Simulation summary

At the GAM level, VBaKF₆ (P3m1, trigonal) shows a largest spin moment on one atom of 1.900 μB.
At the r²SCAN+rVV10 level, a sheet of CoPtSe4 (C2/m) (2 layers) shows a work function of 5.7 eV.
According to r²SCAN, the ScYSe₂ (112̄0) surface (R3m, rhombohedral) (7.6 Å film) has a density of states within about 0.2 eV of the Fermi level of 0.636 states/eV per atom.
According to r²SCAN, the (100) surface of triclinic IrTe2 (P-1) (9.1 Å film) has a mean distance to the nearest neighbour of 2.583 Å, a distance between the film's outermost nuclei of 8.215 Å and a shortest distance between two atoms of 2.514 Å.
At the PBEsol+D3(BJ) level, SrRbCl₃ (P4/mbm, tetragonal) shows a volume of 32 Å³ per atom.
At the HSE06 level, the SnGa₂Co₂ (0001) surface (P3̄m1, trigonal) (14.6 Å film) shows a work function of 4.6 eV.
At the WC level, the (001) surface of PdAg2 (Pnma) (18.1 Å film) shows a density of states within about 0.2 eV of the Fermi level of 0.345 states/eV per atom.
At the PBEsol+U level, AgTbTe₂ (P4̄2₁m, tetragonal) (remark: not the ground state) shows a net moment of 1.5 μB per atom.